Pr2ZnO4 in C2/m
functional: r2SCAN
crystallographic density Dx: 6.26 g/cm3

FeOCl·2H2O in Cmc21
functional: r²SCAN+rVV10
largest site-resolved magnetic moment: 3.55 μB
μ0M: 0.00 T
energy gain of the FM state over the most stable alternative spin configuration: -277 meV per magnetic atom

BeBaHBr3 in P21/c
functional: HSE06+D3
ΔHf: -1.43 eV/atom

RaOs2O6 in P-1
functional: HSE06
calculated energy gap: 1.57 eV

RuTaP in Pnma, spin polarization neglected
functional: r2SCAN
mean atomic volume: 13.9 Å3/atom

PdRb2S2 in Immm
functional: HSE06
calculated energy gap: 2.28 eV

EuLa2O2F4 in P-3m1
functional: r2SCAN
remark: the magnetic order is undecided
largest site-resolved magnetic moment: 6.77 μB
μ0M: 0.56 T
energy gain of the FM state over the most stable alternative spin configuration: 0.0 meV per magnetic atom

Al2NiSiO6 in R3
functional: r²SCAN+U
mean atomic volume: 8.6 Å3/atom